Simulation summary

[r2SCAN, against HSE06's band edges] Si2ON2 (Cmc21), interstitial Co: donor ionisation energy (EC − ED) = 2.19 eV, EA − EV = 4.50 eV, depth of the deepest CTL from the closest band edge = 2.19 eV
[r2SCAN+U] Mg2V4O9 (Cc, #9): surface oxygen vacancy formation energy = 3.82 eV
[r2SCAN+D4] Tb3NS3 (Pnma, #62): shear modulus = 39 GPa, E = 99 GPa
[r2SCAN] Y6Pd2Zn (Immm, #71): D_calc = 5.73 g/cc, energy relative to competing phases = 17 meV/atom, cohesive energy (E_coh) = 4.31 eV/atom, DOS at the Fermi level = 0.98 per eV per atom
[RPBE] MgAl2SiN4 (Pmn2_1, #31) (remark: +0.30 eV on another face): energy of hydrogen adsorption with the revised Perdew–Burke–Ernzerhof (RPBE) functional = -0.68 eV
[vdW-DF3-opt2] Bi2GeS4 (R-3m, #166): net magnetization = 0.00 μ_B/atom
[HSE06 with spin-orbit coupling where it matters, over all directions] TaSbO4 (Pnna): electron band mass = 1.63 m_0
[HSE06] Sr3InP3 (Pnma, #62): computed lowest direct bandgap = 1.43 eV, computed Eg^SOC = 1.42 eV
[r2SCAN] O3-NaScO2 (R-3m): electronic contribution to the dielectric constant from r2SCAN = 3.56
[r2SCAN+rVV10] TaNi2Te3 (P21/m): average volume per atom = 22.9 A^3/atom
[r2SCAN+U, at the ground state's structure] BaThCl6 (P-6, #174): estimated energy of the trivalent cerium 5d state below the bottom of the conduction band = 0.09 eV
[HSEsol] Mg2ZnO3 (Cmc2_1, #36): average volume per atom = 11.6 A^3/atom
[r2SCAN+U+rVV10] Mn7Sb10O18Cl8 (P-1, #2): B0 = 31 GPa
[r2SCAN+rVV10] K3NaSe2 (Ibam), (101) surface: surface energy per unit area = 0.36 J m-2
[HSE06] VS2Cl2 (P-1, #2): computed lowest direct bandgap = 2.66 eV
[OFR2] Ni7Ru (Fm-3m, #225): average volume per atom = 10.8 A^3/atom